{"formula": "Nb3V3Mo6Si4", "sg": "P1", "xc": "r²SCAN", "mean distance from Nb to its 14 nearest neighbours [Å]": 2.847}
{"formula": "TaNb3W3", "sg": "Cmcm", "xc": "r²SCAN", "mean distance from Nb to its 14 nearest neighbours [Å]": 3.001}